amorphous InGaZnO4 (cooled at 270 K/ps), Ga atom (bonded to 4 O at 1.80 to 1.91 Å) (the lower in coupling of 2 such), defect-free, quenched sample 1 by LAK on r²SCAN geometries (remark: such values missed their lab check; a learned potential made the glass; the sign means little, as η is near 1) -> gallium-71 quadrupolar coupling C_Q -17.6 MHz